Simulation summary

clean GaN(0001) with a 2×2 Ga-adatom reconstruction, reaction SiH4(g) → SiH3* + H* (dissociative adsorption; SiH3 goes to the Ga adatom and H to the Ga rest atom) at an adatom and the nearest rest atom (bare Ga and bare Ga), 1.05 nm² cell by rev-vdW-DF2//r2SCAN+rVV10 (remark: r2SCAN+rVV10 missed its lab check on barriers; other bonds change too) -> activation barrier (from the adsorbed state) 0.32 eV, transition-state energy (relative to the separated reactants) -0.11 eV, overall barrier (largest rise from any state to a later one) 0.32 eV
HfO2 (polar orthorhombic, Pca2_1) co-doped with Al on 6.25% and Y on 6.25% of cation sites, with charge-compensating vacancies on 3.12% of the O sublattice, stress-free, one quasi-random Hf28Al2Y2O62 cell, uniform polarization reversal with the polar and spacer layers swapping roles by GGA-PBEsol (remark: not checked against measurements; the polar phase is strongly distorted) -> switching barrier 33.3 meV per formula unit, energy of the reversed state relative to the start, with the dopants left in place 25.8 meV per formula unit, spontaneous polarization (half the charge switched along c) 34.5 μC/cm²
amorphous InGaZnO_x (In/Ga/Zn molar ratio 2/2/1), Ga atom (bonded to 4 O at 1.81 to 1.95 Å), defect-free, quenched sample 3 by LAK on r2SCAN geometries (remark: such values missed their lab check; a learned potential made the glass) -> quadrupole coupling C_Q of ⁷¹Ga 18.0 MHz
gas-phase dissociative electron attachment e⁻ + GaCpCl2 → GaCl2⁻ + Cp by ωB97M-V//ωB97X-D3(BJ) (remark: not checked against measurements) -> thermochemical threshold energy at 0 K -0.53 eV
bare Ru(0001), reaction [C5HF6O2]* + Hf(NMe2)4 → NMe2* + [C5HF6O2]Hf(NMe2)3* (Hf(NMe2)4 = tetrakis(dimethylamido)hafnium) at a full inhibitor layer of hexafluoroacetylacetone (enol) (bound by Hhfac → C5HO2F6* + ½ H2; 2.5 per nm²), 1.57 nm² cell, gas at 10 Pa by transition-state theory on r2SCAN+rVV10 (remark: not checked against measurements; from a constrained structure, not a true saddle; with estimated vibrations) -> log10 of the prefactor of the reaction from the adsorbed state in s⁻¹ (250 °C) 8.6, log10 of the rate constant of the reaction from the adsorbed state in s⁻¹ (250 °C) -19.0
an O vacancy near the interface of amorphous SiO2 on amorphous InGaZnO4, 3.3 Å into the amorphous InGaZnO4 from interface 1, total charge +2, reaction: H in the O vacancy + H on a nearby anion → the vacancy + H2 by r²SCAN (remark: one path at one site in one model; not checked against measurements) -> forward barrier 1.24 eV, reverse barrier 0.28 eV, reaction energy (final less initial state) 0.96 eV
a (110) superlattice of rutile TiO2 and GeO2, 2 and 1 cation planes in turn, stress-free, space group Cmmm, the ideal rutile cell's axes a ≤ b, single domain at 0 K and fixed strain by LDA (remark: the same calculation in r2SCAN+rVV10 missed its lab check; undoped rutile TiO2 comes out much too soft) -> permittivity between fields of ±1 MV/cm (normal to the layers) 37.0, polarization induced by 1 MV/cm (normal to the layers) 3.19 μC/cm², energy density stored at 1 MV/cm (normal to the layers) 1.59 J/cm³
the gas-phase reaction Hf(MeCp)(NEt2)3 → Hf(MeCp)(NEt2)2 + NEt2 by ωB97M(2)//PBE0-D3(BJ) (remark: not checked against measurements) -> bond dissociation enthalpy at 298 K 379.6 kJ/mol
a-SiO2 (4.1 OH/nm²), reaction [C4H10O3P]* + Mo(cht)(CO)3 → [C4H10O3P]Mo(cht)(CO)2* + CO (Mo(cht)(CO)3 = tricarbonyl(cycloheptatriene)molybdenum) at a full inhibitor layer of butylphosphonic acid (bound by BuPO3H2 + OH* → PC4H10O3* + H2O; 3.4 per nm²), 1.45 nm² cell by optB88-vdW//r2SCAN+rVV10 (remark: not checked against measurements; one patch of a glass that a learned potential made; the slab has a lower form) -> reaction energy (from the separated reactants to the adsorbed products) 0.33 eV
diamond cubic silicon (Fd-3m, no. 227), S_Si-C_Si associate, charge 0, C3v symmetry, local vibrational mode: the only one, 2-fold degenerate by RPBE at r2SCAN's lattice -> harmonic wavenumber (64-site cell, one k-point) 788 cm-1
O-site Cl dopant in amorphous InGaZnO (In/Ga/Zn = 1/3/2), at an O site originally bonded to Ga at 1.82 Å, Ga at 1.88 Å, Zn at 1.94 Å, Fermi level at the conduction band minimum, against ½Cl2 and ½O2 by DD-PBE0 (remark: a learned potential made the glass; not checked against measurements; one site in one model) -> formation energy (charge +1) 2.78 eV
indium gallium zinc oxide (R3m, no. 160), Ge_In center, ordered model, charge +1 by GGA-PBEsol (remark: its small supercell probably lowers the symmetry) -> distance from Ge to O (the 2 nearest O) 1.97 Å, stretching force constant between Ge and O (the 2 nearest O) 3.6 eV/Å², distance from Ge to O (the 3rd to 5th nearest O) 1.98 Å, stretching force constant between Ge and O (the 3rd to 5th nearest O) 3.2 eV/Å², distance from Ge to O (the 6th nearest O) 1.99 Å, stretching force constant between Ge and O (the 6th nearest O) 2.5 eV/Å²
an isolated pair of neutral Ar and Se atoms, lowest electronic state found, relative to the separate atoms by scalar-relativistic PBE0 (remark: not checked against measurements) -> interaction energy (0.5 Å apart) 1183.4 eV, interaction energy (0.6 Å apart) 655.2 eV, interaction energy (0.7 Å apart) 398.0 eV, interaction energy (0.8 Å apart) 258.7 eV, interaction energy (0.9 Å apart) 172.3 eV, interaction energy (1 Å apart) 114.9 eV
Ni2Al3 (P-3m1, no. 164), Mg_Ni center by RPBE (remark: not checked against measurements) -> formation energy relative to that of Mg's most stable site (extreme Ni-rich limit, where a native defect costs no energy) 1.43 eV, formation energy relative to that of Mg's most stable site (extreme Al-rich limit, where a native defect costs no energy) 0.22 eV, formation energy relative to that of Mg's most stable site (chemical potentials midway between their two extremes) 0.69 eV
zinc-blende gallium arsenide, Na_Ga center, charge -2, no free-carrier scattering, 1e20 defects/cm³ by r2SCAN + T-matrix and Boltzmann transport (remark: this method missed its lab check on dopants that give free carriers; the defect's scattering is probably a little low) -> reduction of the lattice thermal conductivity at 300 K 54 %, added thermal resistivity at 300 K 28 m K/kW
amorphous In-Ga-Zn oxide (In:Ga:Zn = 3:1:2), O atom (neighbours Zn at 1.92 Å (which has 4 O), Zn at 1.97 Å (4 O), Zn at 2.06 Å (5 O), In at 2.14 Å (5 O)), defect-free, quenched sample 3 by HSE06 ΔSCF on r2SCAN geometries (remark: not checked against measurements; a learned potential made the glass) -> core-level O 1s binding-energy shift (relative to its element's mean in the defect-free film) -0.40 eV
gas-phase bond fission of HC3N yielding CHCC + N, parent molecule: cyanoacetylene by r2SCAN-D4//ωB97X-D3(BJ) (remark: not checked against measurements) -> bond dissociation energy at 0 K 8.16 eV
decomposition TiF2* → TiF* + F* over Al-terminated γ-TiAl(110) by r2SCAN+rVV10//rev-vdW-DF2 (remark: the same calculation in rev-vdW-DF2 missed its lab check; the energy of spin polarization is rev-vdW-DF2's; the slab's lower magnetic state isn't used) -> activation barrier from the adsorbed reactant 1.35 eV
magnesium aluminate spinel (Fd-3m, no. 227), Cu_Mg center by r²SCAN -> Bader charge of the Cu atom (defect charge +2) 1.43 e, Bader charge of the Cu atom (defect charge +1) 1.39 e, Bader charge of the Cu atom (defect charge 0) 1.21 e, Bader charge of the Cu atom (defect charge -1) 0.67 e
Y-terminated CrB-type YSi(010) with a flat, clean surface, cut with its top layer 0.68 Å above the next (Si) layer, primitive surface cell by r2SCAN + Boltzmann transport (remark: this method missed its lab check on pure metals) -> diffuseness 1 - p of electron scattering (share of drift momentum lost, 0 if specular) 0.067, added resistivity times thickness per surface of a thick film (averaged over current directions) 3.68 μΩ cm nm, added resistivity times thickness per surface of a thick film (current along [001]) 1.46 μΩ cm nm, added resistivity times thickness per surface of a thick film (current along [100]) 5.92 μΩ cm nm, diffuseness 1 - p of electron scattering (share of drift momentum lost, 0 if specular) (before relaxation) 0.064, added resistivity times thickness per surface of a thick film (if it were fully diffuse) 54.70 μΩ cm nm
Cu(100) surface carrying 11.8 adsorbed iodine atoms per nm², with no termination before adsorption, 1.01 nm² cell by r2SCAN+rVV10 (remark: a rebuilt layer, which a real surface needn't reach; from a provisional projection) -> mean ICOHP of the intact back bonds to Cu before the modification (surface Cu bonded to 2 I of the added atoms) -0.89 eV, mean ICOHP of the intact back bonds to Cu after the modification (surface Cu bonded to 2 I of the added atoms) -0.82 eV
B–Se pair (neutral atoms, isolated), lowest electronic state found, classical scattering by the repulsive part of the potential, by centre-of-mass energy by scalar-relativistic r2SCAN (remark: not checked against measurements) -> momentum-transfer cross section (at 100 eV) 2.23 Å², momentum-transfer cross section (at 300 eV) 1.19 Å², momentum-transfer cross section (at 1000 eV) 0.533 Å², momentum-transfer cross section (at 3000 eV) 0.213 Å²
dissociative ionization of gaseous ZrF3(OH) to ZrF3⁺ + OH + 2e⁻ by electron impact by ωB97M-V//ωB97X-D3(BJ) (remark: not checked against measurements) -> thermochemical threshold energy at 0 K 13.42 eV
the reaction SiF* → F* + Si* on Si-terminated NiSi2(111) by harmonic transition-state theory on RPBE//rev-vdW-DF2 -> log10 of the forward rate constant in s⁻¹ (200 °C) 7.1, log10 of the forward rate constant in s⁻¹ (300 °C) 8.1, log10 of the forward rate constant in s⁻¹ (400 °C) 8.7, log10 of the backward rate constant in s⁻¹ (300 °C, per site at unit coverages) 2.6